Within PET-OMat-S (machine-learned potential), Co6Fe (R-3m) (ε_biax = -0.75% in the (0001) plane) is found to have a strain-induced change in total energy of 1.543 meV/atom and an average in-plane stress (σ_xx + σ_yy)/2 (tensile > 0) of -3.029 GPa.
ZrHf2C2N (P3m1) (ε_biax = +2.4% in the (0001) plane) was studied in PET-OMat-S (machine-learned potential), where its strain-induced change in total energy equals 21.71 meV/atom and its average in-plane stress (σ_xx + σ_yy)/2 (tensile > 0) equals 11.27 GPa.
Within MACE-MPA-0 (machine-learned potential), Si2GeSn (P-4m2) (-1.5% biaxial strain in the (001) plane) is found to have a strain-induced change in total energy of 3.238 meV/atom and an average in-plane stress (σ_xx + σ_yy)/2 (tensile > 0) of -1.420 GPa.
Within MACE-MPA-0 (machine-learned potential), VTi3HfN5 (Cm) (ε_biax = +1% in the (100) plane) is found to have a strain-induced change in total energy of 2.755 meV/atom and an average in-plane stress (σ_xx + σ_yy)/2 (tensile > 0) of 4.411 GPa.
SiSn (R-3m) ((11-20) in-plane biaxial strain of +2%, no out-of-plane cell relaxation) was studied in PBE, where its strain-induced change in total energy equals 8.838 meV/atom and its average in-plane stress (σ_xx + σ_yy)/2 (tensile > 0) equals 2.396 GPa.
Within GFN1-xTB (tight binding), α-titanium (P63/mmc) (ε_biax = -1.6% in the (0001) plane) is found to have a strain-induced change in total energy of 7.472 meV/atom and an average in-plane stress (σ_xx + σ_yy)/2 (tensile > 0) of -4.551 GPa.
Within MACE-MPA-0+D3(BJ) (machine-learned potential), Mg4AlNbO8 (I-4) (+2.25% shear strain between [001] and [100]) is found to have a strain-induced change in total energy of 0.936 meV/atom and a σ_shear of 1.044 GPa.
Within PBEsol, Zn4CdMgO6 (P2/m) (ε_biax = -0.8% in the (001) plane) is found to have a strain-induced change in total energy of 1.364 meV/atom and an average in-plane stress (σ_xx + σ_yy)/2 (tensile > 0) of -2.451 GPa.